Calculated properties

free-standing ZrO2 slab (parent phase: tetragonal P42/nmc, orientation: (001), cation layers: 6), hkl in the 3.6 × 3.6 × 5.2 Å cell setting, 3 H2O/26 Å² adsorbed on each face; r2SCAN+rVV10 (remark: not checked against measurements; the film left that phase as it relaxed, and what it became depends on the search; some molecules are loosely bound and turn easily; sensitive to the arrangement of H); layer-averaged bond length for cation layer 1 (layer 1 at the face with the higher vacuum level): 2.119 angstrom; layer-averaged bond length for cation layer 2 (layer 1 at the face with the higher vacuum level): 2.125 angstrom; layer-averaged bond length for cation layer 3 (layer 1 at the face with the higher vacuum level): 2.129 angstrom; layer-averaged bond length for cation layer 4 (layer 1 at the face with the higher vacuum level): 2.130 angstrom; layer-averaged bond length for cation layer 5 (layer 1 at the face with the higher vacuum level): 2.142 angstrom; layer-averaged bond length for cation layer 6 (layer 1 at the face with the higher vacuum level): 2.131 angstrom
freestanding HfO2 membrane with (011) faces and 8 cation layers, derived from the monoclinic P21/c polymorph, 2-by-1 cell, both faces clean; r2SCAN+rVV10 (remark: not checked against measurements); average bond distance in metal layer 1 counting inward from the surface (mean of top and bottom): 2.062 angstrom; average bond distance in metal layer 2 counting inward from the surface (mean of top and bottom): 2.120 angstrom; average bond distance in metal layer 3 counting inward from the surface (mean of top and bottom): 2.123 angstrom; average bond distance in metal layer 4 counting inward from the surface (mean of top and bottom): 2.127 angstrom
free-standing (100) slab of polar orthorhombic (Pca21) Hf0.5Zr0.5O2 with 4 cation layers, polarization along c, alternating Hf and Zr planes, 2 O per 26 Å² cell on each surface replaced by 2 F each; r2SCAN+rVV10 (remark: not checked against measurements); average bond length in cation layer 1 from the positive polar surface: 2.090 angstrom; average bond length in cation layer 2 from the positive polar surface: 2.143 angstrom; average bond length in cation layer 3 from the positive polar surface: 2.143 angstrom; average bond length in cation layer 4 from the positive polar surface: 2.085 angstrom